{"formula": "monoclinic HfO2", "case": "defect pair of a Sn substitutional on Hf and an In substitutional on Hf, q = -1", "xc": "r2SCAN", "remark": "such values missed their lab check, which had only other elements", "Hf 4f binding energy shift from the defect-free crystal in the initial-state approximation, for one atom 4.0 Å from the defect centre (lower value of 2 site types at this distance) [eV]": -0.29, "initial-state Hf 4f core-level binding energy shift relative to the pristine crystal for an atom 4.0 Å from the defect center (higher value of 2 inequivalent site types at that distance) [eV]": -0.21, "Hf 4f binding energy shift relative to defect-free bulk in the initial-state approximation (single atom 4.7 Å from the defect centre) [eV]": -0.28, "Hf 4f binding energy shift relative to defect-free bulk in the initial-state approximation (single atom 5.1 Å from the defect centre) [eV]": -0.29}